Q: What does DFT-LDA give for the (0001) surface of α-quartz GeO2 [P3221] (7.5 Å film)?
A: The surface energy is 1.0 J/m².

Q: What does DFT (PBEsol) give for a (10-10) slab of Fe2P-type BaCl2 (slab thickness = 20.7 Å)?
A: The surface energy is 0.3 J/m².

Task: estimate the DFT-LDA result for the (0001) surface of Te [P3121] (4.0 Å film).
Answer: surface energy 0.7 J/m²

Q: What does DFT (PBE) give for a (111) slab of L12 Pt3Mn (slab thickness = 4.5 Å)?
A: The surface energy is 1.6 J/m².

Q: What does MACE-MPA-0 (machine-learned potential) give for a (001) slab of CrB-type ZrNi (slab thickness = 4.1 Å)?
A: The surface energy is 1.8 J/m².

Task: estimate the EAM (force field) result for a (001) slab of face-centered cubic Au (slab thickness = 6.1 Å).
Answer: surface energy 1.2 J/m²
Measurements on Au (Fm-3m) find a mean surface energy of 1.37 J/m² (measurement temperature uncertain).

Q: What does revPBE give for a (101) slab of tetragonal CsMn2P2 [I4/mmm] (slab thickness = 7.3 Å) (remark: doubtful: it includes the strain energy of another functional's geometry)?
A: The surface energy is 0.7 J/m².

Q: What does DFT (PBEsol) give for the (100) surface of ThGeTe [I4/mmm] (4.2 Å film) (remark: doubtful: the cells may differ in a second way, such as a distortion that only some of them made, so their differences needn't come from the stated change)?
A: The surface energy is 1.0 J/m².

Q: What does r2SCAN meta-GGA give for a (010) slab of orthorhombic PdNiSi2 [Pmn2_1] (slab thickness = 16.1 Å) (remark: doubtful: it includes the strain energy of another functional's geometry)?
A: The surface energy is 1.8 J/m².

Task: estimate the DFT (PBE) result for a (110) slab of tetragonal TiHfCN [P4/mmm] (slab thickness = 4.4 Å).
Answer: surface energy 1.6 J/m²

Task: estimate the r2SCAN meta-GGA result for a (110) slab of B1 NaH (slab thickness = 11.9 Å).
Answer: surface energy 0.5 J/m²

Task: estimate the r2SCAN meta-GGA result for a (100) slab of double perovskite Sr2MgWO6 [I4/m] (slab thickness = 11.3 Å) (remark: doubtful: it includes the strain energy of another functional's geometry).
Answer: surface energy 1.5 J/m²

Q: What does revPBE give for a (010) slab of monoclinic ordered Hf0.5Ti0.5Si [P2_1/m] (slab thickness = 7.4 Å) (remark: doubtful: it includes the strain energy of another functional's geometry)?
A: The surface energy is 1.7 J/m².

Task: estimate the BLYP result for the (110) surface of Fe2CoNi [P4/mmm] (4.1 Å film) (remark: doubtful: it includes the strain energy of another functional's geometry).
Answer: surface energy 1.5 J/m²

Task: estimate the r²SCAN+rVV10 result for the (11-20) surface of Ca3S2Se [P-6m2] (8.0 Å film) (remark: doubtful: it includes the strain energy of another functional's geometry).
Answer: surface energy 1.0 J/m²

Q: What does DFT (PBEsol) give for a (11-20) slab of trigonal PtSeTe [P3m1] (slab thickness = 7.8 Å)?
A: The surface energy is 1.0 J/m².

Q: What does r2SCAN meta-GGA give for a (001) slab of monoclinic Ga2Al2GeO8 [C2/m] (slab thickness = 7.6 Å)?
A: The surface energy is 1.4 J/m².

Task: estimate the r2SCAN meta-GGA result for a (110) slab of orthorhombic ordered Ba0.5Sr0.5PtSb3 [Amm2] (slab thickness = 5.3 Å) (remark: doubtful: it includes the strain energy of another functional's geometry).
Answer: surface energy 0.2 J/m²

Q: What does MACE-MPA-0 (machine-learned potential) give for a (100) slab of tetragonal In2AlAs3 [I-4m2] (slab thickness = 8.5 Å)?
A: The surface energy is 0.5 J/m².

Task: estimate the DFT (PBEsol) result for a (100) slab of monoclinic ordered Mg0.4Cd0.4Hg0.2Te0.2Se0.8 [C2] (slab thickness = 19.4 Å) (remark: doubtful: the cells may differ in a second way, such as a distortion that only some of them made, so their differences needn't come from the stated change).
Answer: surface energy 0.7 J/m²

Task: estimate the DFT (PBE) result for the (010) surface of HfZrMo2C4 [C2/m] (7.9 Å film) (remark: doubtful: it includes the strain energy of another functional's geometry).
Answer: surface energy 2.9 J/m²

Q: What does DFT (PBEsol) give for a (11-20) slab of rhombohedral PbSnSeTe [R3m] (slab thickness = 8.8 Å)?
A: The surface energy is 0.3 J/m².

Q: What does WC give for a (11-20) slab of trigonal LiCuClBr [P3m1] (slab thickness = 5.8 Å) (remark: doubtful: it includes the strain energy of another functional's geometry)?
A: The surface energy is 0.1 J/m².

Q: What does SevenNet-l3i5 (machine-learned potential) give for a (101) slab of tetragonal HfO2 [P4_2/nmc] (slab thickness = 11.9 Å)?
A: The surface energy is 1.1 J/m².

Task: estimate the DFT (PBE) result for a (110) slab of tetragonal Na4H3F [P4/mmm] (slab thickness = 12.0 Å).
Answer: surface energy 0.2 J/m²

Q: What does r2SCAN meta-GGA give for the (100) surface of PtNiGeSi [P21] (14.6 Å film) (remark: doubtful: it includes the strain energy of another functional's geometry)?
A: The surface energy is 0.7 J/m².

Q: What does DFT (PBEsol) give for a (001) slab of monoclinic La2CdSnO6 [P2_1/c] (slab thickness = 6.0 Å)?
A: The surface energy is 0.9 J/m².

Q: What does PET-OMAD-S (machine-learned potential) give for the (11-20) surface of ZrSiC2 [R3m] (8.3 Å film)?
A: The surface energy is 1.3 J/m².

Task: estimate the LDA (VWN) result for a (111) slab of L12 Pd3Fe (slab thickness = 8.8 Å) (remark: doubtful: it includes the strain energy of another functional's geometry).
Answer: surface energy 1.9 J/m²

Task: estimate the PET-OMAD-S (machine-learned potential) result for a (11-20) slab of trigonal ordered Sc0.5In0.5N [P3m1] (slab thickness = 5.3 Å).
Answer: surface energy 1.5 J/m²

Q: What does r2SCAN meta-GGA give for a (100) slab of orthorhombic Si3CSn2 [Imm2] (slab thickness = 11.2 Å) (remark: doubtful: it includes the strain energy of another functional's geometry)?
A: The surface energy is 0.6 J/m².

Q: What does PET-OMAD-S (machine-learned potential) give for a (110) slab of tetragonal ScAg2 [I4/mmm] (slab thickness = 10.1 Å)?
A: The surface energy is 1.2 J/m².